Simulation summary

Compound	Space group	Method	Alloy formation enthalpy from the R3 parent compounds Y3AlO6 and In3AlO6 [meV/atom]
Y2InAlO6	R3, rhombohedral	GGA-PBEsol	-23.15